Calculated properties

amorphous HfO2 with 6.7 OH per nm², reaction O-H* + Ru(EtCp)(NC4H4) → O-Ru(EtCp)* + pyrrole (Ru(EtCp)(NC4H4) = (ethylcyclopentadienyl)(pyrrolyl)ruthenium), 1.19 nm² cell, gas at 10 Pa / transition-state theory on ωB97M-V//r²SCAN+rVV10 (remark: r2SCAN+rVV10 missed its lab check on sticking probabilities; one patch of a glass that a learned potential made) / log10 of the site-normalised net rate (s⁻¹) at 150 °C, parallel reactions not considered: -12.3 / log10 of the site-normalised net rate (s⁻¹) at 250 °C, parallel reactions not considered: -7.0 / log10 of the site-normalised net rate (s⁻¹) at 350 °C, parallel reactions not considered: -3.7 / log10 of the site-normalised net rate (s⁻¹) at 450 °C, parallel reactions not considered: -2.7
amorphous SiO2 with 4.1 OH/nm², reaction [C5H7O2]* + MoO2Cl2 → Cl* + [C5H7O2]MoO2Cl* at a full inhibitor layer of acetylacetone (enol) (bound by Hacac → C5H7O2* + H*; 0.7 per nm²), supercell area 1.45 nm², p_gas = 10 Pa / transition-state theory on rev-vdW-DF2//r²SCAN+rVV10 (remark: not checked against measurements; one patch of a glass that a learned potential made; the product can fall back, so it assumes a further step that takes 1 s; the slab has a lower form; with estimated vibrations) / log10 of the site-normalised net rate (s⁻¹) at 250 °C, parallel reactions not considered: -19.5 / log10 of the site-normalised net rate (s⁻¹) at 400 °C, parallel reactions not considered: -18.2 / log10 of the site-normalised net rate (s⁻¹) at 550 °C, parallel reactions not considered: -17.3
clean (111) facet of Cu, reaction C4H9S* → C4H9* + S* at a full inhibitor layer of butanethiol (bound by BuSH → C4H9S* + ½ H2; 6.1 per nm²), lateral cell area: 1.48 nm² / transition-state theory on rev-vdW-DF2//r²SCAN+rVV10 (remark: r2SCAN+rVV10 missed its lab check on layers' densities and losses; the product can fall back, so it assumes a further step that takes 1 s; the products may lie far above their lowest places) / log10 of the site-normalised net rate (s⁻¹) at 150 °C, parallel reactions not considered: -15.4 / log10 of the site-normalised net rate (s⁻¹) at 250 °C, parallel reactions not considered: -12.4 / log10 of the site-normalised net rate (s⁻¹) at 350 °C, parallel reactions not considered: -10.4 / log10 of the site-normalised net rate (s⁻¹) at 450 °C, parallel reactions not considered: -9.0
clean (110) facet of W, reaction MoCl5 → MoCl4* + Cl* at a full inhibitor layer of benzotriazole (bound by benzotriazole → C6H5N3*; 2.0 per nm²), supercell area 1.48 nm², p_gas = 10 Pa / transition-state theory on r²SCAN+rVV10 (remark: not checked against measurements; an unconfirmed saddle; the inhibitors move aside, over an unknown barrier; with estimated vibrations) / log10 of the site-normalised net rate (s⁻¹) at 250 °C, parallel reactions not considered: 4.1 / log10 of the site-normalised net rate (s⁻¹) at 400 °C, parallel reactions not considered: 4.1 / log10 of the site-normalised net rate (s⁻¹) at 550 °C, parallel reactions not considered: 4.0
adsorbate-free Si0.5Ge0.5(100) with p(2×2) dimer buckling, reaction AsH3 → AsH2* + H*, supercell area 1.22 nm², p_gas = 10 Pa / transition-state theory on optB88-vdW//r²SCAN+rVV10 (remark: r2SCAN+rVV10 missed its lab check on sticking probabilities; a by-product's leaving isn't counted; a lower path may exist; one random arrangement of the alloy; the product can fall back, so it assumes a further step that takes 1 s) / log10 of the site-normalised net rate (s⁻¹) at 150 °C, parallel reactions not considered: 4.4 / log10 of the site-normalised net rate (s⁻¹) at 250 °C, parallel reactions not considered: 2.7 / log10 of the site-normalised net rate (s⁻¹) at 350 °C, parallel reactions not considered: 0.5 / log10 of the site-normalised net rate (s⁻¹) at 450 °C, parallel reactions not considered: -1.1
a-Si3N4 with 4.3 NH2/nm² and 4.3 NH/nm², reaction N-H* + HfCpCl3 → N-Hf(C5H5)Cl2* + HCl (HfCpCl3 = trichloro(cyclopentadienyl)hafnium) at a full inhibitor layer of acetylacetone (enol) (bound by Hacac + NH2* → C5H7O2* + NH3; 3.4 per nm²), supercell area 1.16 nm², p_gas = 10 Pa / transition-state theory on HSE06-D3(BJ)//r²SCAN+rVV10 (remark: not checked against measurements; from a constrained structure, not a true saddle; its edge-sharing tetrahedra may be unusually reactive; one patch of a glass that a learned potential made; the final products' energy is unknown; the slab has a lower form; with estimated vibrations) / log10 of the site-normalised net rate (s⁻¹) at 150 °C, parallel reactions not considered: -64.1 / log10 of the site-normalised net rate (s⁻¹) at 250 °C, parallel reactions not considered: -52.6 / log10 of the site-normalised net rate (s⁻¹) at 350 °C, parallel reactions not considered: -44.7
bare Ru(0001), reaction Ru(C6H6)(chd) → C12H13Ru* + H* (by C-H scission; Ru(C6H6)(chd) = (benzene)(1,3-cyclohexadiene)ruthenium) at a full inhibitor layer of aniline (bound by aniline → C6H6N* + ½ H2; 1.9 per nm²), 1.57 nm² cell, gas at 10 Pa / transition-state theory on r²SCAN+rVV10 (remark: not checked against measurements; a spectator ligand has slipped on or left its metal; an unconfirmed saddle; assumes that the H is carried off; the top may be a constrained point on the way into the layer; with estimated vibrations) / log10 of the site-normalised net rate (s⁻¹) at 150 °C, parallel reactions not considered: 0.3 / log10 of the site-normalised net rate (s⁻¹) at 250 °C, parallel reactions not considered: 0.0 / log10 of the site-normalised net rate (s⁻¹) at 350 °C, parallel reactions not considered: -0.2
clean (110) facet of Mo, reaction Mo-[C3H7Si]* + MoCl5 → Mo-MoCl4* + [C3H7Si]Cl at a full inhibitor layer of trichloro(propyl)silane (bound by Si(nPr)Cl3 → SiC3H7* + 3 Cl*; 2.0 per nm²), supercell area 1.54 nm², p_gas = 10 Pa / transition-state theory on r²SCAN+rVV10 (remark: not checked against measurements; a higher saddle may lie on the way; from a constrained structure, not a true saddle; other bonds change too; the product can fall back, so it assumes a further step that takes 1 s; with estimated vibrations) / log10 of the site-normalised net rate (s⁻¹) at 250 °C, parallel reactions not considered: -5.0 / log10 of the site-normalised net rate (s⁻¹) at 400 °C, parallel reactions not considered: 0.1 / log10 of the site-normalised net rate (s⁻¹) at 550 °C, parallel reactions not considered: 2.7
amorphous Al2O3 with 7.2 OH per nm², reaction O-H* + Ru(EtCp)(dmpd) → O-Ru(dmpd)* + EtCpH (Ru(EtCp)(dmpd) = (2,4-dimethylpentadienyl)(ethylcyclopentadienyl)ruthenium), 1.11 nm² cell, gas at 10 Pa / transition-state theory on HSE06-D3(BJ)//r²SCAN+rVV10 (remark: r2SCAN+rVV10 missed its lab check on sticking probabilities; crowded by its periodic images; one patch of a glass that a learned potential made; the slab has a lower form; with estimated vibrations) / log10 of the site-normalised net rate (s⁻¹) at 150 °C, parallel reactions not considered: -19.0 / log10 of the site-normalised net rate (s⁻¹) at 250 °C, parallel reactions not considered: -14.7 / log10 of the site-normalised net rate (s⁻¹) at 350 °C, parallel reactions not considered: -12.3 / log10 of the site-normalised net rate (s⁻¹) at 450 °C, parallel reactions not considered: -10.6